Calculated properties

Q: What does r²SCAN give for tetragonal MgF2 (initial structure: rutile)?
A: The frequency of the lowest Γ-point optical mode (negative values denote imaginary frequencies) is 84.53 cm-1, the isotropic average of the lattice thermal conductivity tensor at room temperature is 23.51 W/(m K), the lattice contribution to the thermal conductivity normal to the c axis at room temperature is 19.56 W/(m K), the lattice thermal conductivity κL along c at room temperature is 31.41 W/(m K) and the isotopically pure lattice thermal conductivity κ_pure at room temperature, averaged over x, y and z is 23.89 W/(m K).
In experiments on MgF2 (P42/mnm), the thermal conductivity is 14.65 W/(m K) (polycrystal, 329 K, hot-pressed), the thermal conductivity is 21 W/(m K) (single crystal, in the basal plane) and the thermal conductivity is 0.21 W/(cm K) (single crystal, along c, at 273 or 293 K).

Task: estimate the r²SCAN result for TaTe4 (P4/mcc) (+1.6% uniaxial strain along [001], other dimensions held).
Answer: frequency of the lowest Γ-point optical mode (negative values denote imaginary frequencies) 32.47 cm-1